Simulation summary

1. 4H-SiC in No. 186, complex of a Cl substitutional on C and a vacancy on the Si sublattice, 4H polytype, charge +1, spin 1, on the hexagonal site of Si and the quasi-cubic site of C, about Cs symmetry, nucleus: C with 3 Si at 1.82 to 1.83 Å, 3.33 Å from the atom with the most spin: DD-PBE0 on HSE06 geometries A_iso(¹³C) 51.8 MHz, dipolar part of the ¹³C hyperfine interaction, (A∥ − A_iso)/2 19.0 MHz, spin density integrated over the atom's Voronoi cell 0.438 electrons